First-principles data

- Sn2HfGeO8 (Imm2, #44): r²SCAN lowest optical phonon at the zone centre (negative if imaginary) 69.05 cm⁻¹, mean lattice thermal conductivity at 300 K 18.35 W/(m K), mean lattice thermal conductivity at 300 K with a single isotope of each element 18.75 W/(m K)
- Zn2CdSTe2 (C222, #21): PET-OMAD-S (machine-learned potential) lowest optical phonon at the zone centre (negative if imaginary) 21.34 cm⁻¹
- Cs3F2Br (P-3m1, #164), lattice fixed to that of Cs3F2Cl: r²SCAN lowest optical phonon at the zone centre (negative if imaginary) 46.54 cm⁻¹, mean electronic relative permittivity 2.491, long-wavelength refractive index (mean over directions) 1.578, birefringence (extraordinary less ordinary index) 0.017
- TaMoW2 (Fm-3m): SevenNet-0 (machine-learned potential) lowest optical phonon at the zone centre (negative if imaginary) 67.22 cm⁻¹
- VK3O4 (I-42m, #121): r²SCAN lowest optical phonon at the zone centre (negative if imaginary) 57.32 cm⁻¹, mean electronic relative permittivity 2.480, long-wavelength refractive index (mean over directions) 1.575, birefringence (extraordinary less ordinary index) 0.000
- Al3InAsSb3 (Cm, #8), +3% equibiaxial strain in (001): PBEsol lowest optical phonon at the zone centre (negative if imaginary) 40.53 cm⁻¹
- CaCP2 (R-3m, #166): LDA lowest optical phonon at the zone centre (negative if imaginary) 148.3 cm⁻¹
- 2H-NbSe2, (0001)-plane biaxial strain: +4.5%, cell clamped out of plane: r2SCAN+D3(BJ) lowest optical phonon at the zone centre (negative if imaginary) 15.89 cm⁻¹